First-principles data

A15 Mo3Ge was studied in OFR2, where its mean density of states in a window of roughly ±0.4 eV centred on E_F equals 0.506 states/eV per atom.

Within r2SCAN meta-GGA, a palladium substitutional (Pd_Fe) in bcc elemental iron in Im-3m (1 in 32) is found to have a mean density of states in a window of roughly ±0.4 eV centred on E_F of 0.693 states/eV per atom, a DOS spin polarization near E_F of -61.42 %, a net μ_spin per cell of 83.5 μB and a maximum atom-resolved spin moment of 2.884 μB.